DFT results

CrFe₂Rh in No. 139 | RPA@PBEsol (remark: doubtful: it includes the strain energy of another functional's geometry) | formation energy: 0.00 eV per atom
BaSrBiBr in No. 166 | MS0 | formation energy: -1.55 eV per atom